formula  space group  system  theory  remark  result
O<sub>3</sub>W  P2<sub>1</sub>/c, monoclinic  gold on the tungsten site  HSE06  this charge state isn't settled  distance from the Au atom to its nearest neighbour, O (charge +1) 1.92 Å; displacement of the Au atom from the lattice site (charge +1) 0.74 Å; distance from the Au atom to its nearest neighbour, O (charge 0) 1.92 Å; displacement of the Au atom from the lattice site (charge 0) 0.73 Å; distance from the Au atom to its nearest neighbour, O (charge -3) 1.94 Å; displacement of the Au atom from the lattice site (charge -3) 0.32 Å
hafnon (HfO<sub>4</sub>Si)  -  gold on the hafnium site  DD-RSH-CAM  -  distance from the Au atom to its nearest neighbour, O (charge -1) 2.02 Å; displacement of the Au atom from the lattice site (charge -1) 0.11 Å; distance from the Au atom to its nearest neighbour, O (charge -2) 2.19 Å; displacement of the Au atom from the lattice site (charge -2) 0.00 Å; distance from the Au atom to its nearest neighbour, O (charge -3) 2.30 Å; displacement of the Au atom from the lattice site (charge -3) 0.01 Å